crystal  system  theory  remark  result
amorphous SiO2 with 4.1 OH per nm²  reaction EtOH → OEt* + H* (by O-H scission, opening one of the surface's Si-O bonds; EtOH = ethanol), 1.45 nm² cell  rev-vdW-DF2//r2SCAN+rVV10  not checked against measurements; one patch of a glass that a learned potential made; the slab has a lower form  ΔE_r for forming the adsorbed products from the non-interacting reactants -0.71 eV
bare ruthenium(0001)  reaction Si(nPr)(OMe)3 → C6H15O3Si* + H* (by C-H scission; Si(nPr)(OMe)3 = trimethoxy(propyl)silane), 1.01 nm² cell  optB88-vdW//r2SCAN+rVV10  not checked against measurements  annealed-surface reaction energy, separated reactants to adsorbed products -1.79 eV
bare Mo(110)  reaction [C4H9S]* + MoOF4 → F* + [C4H9S]MoOF3* at a full inhibitor layer of butanethiol (bound by BuSH → C4H9S* + ½ H2; 5.9 per nm²), less one molecule per cell,, 1.54 nm² cell  r2SCAN+rVV10  not checked against measurements  ΔE_r for forming the adsorbed products from the non-interacting reactants -3.39 eV; overall reaction energy, separated reactants to separated products 1.47 eV
elementary step SiH3SiH2SiH2* + * → SiH3SiH2* + SiH2* on Si-terminated Mo3Si(110)  -  r2SCAN+rVV10//rev-vdW-DF2  not checked against measurements; an adsorbate has partly split  reaction energy with each species adsorbed separately -1.04 eV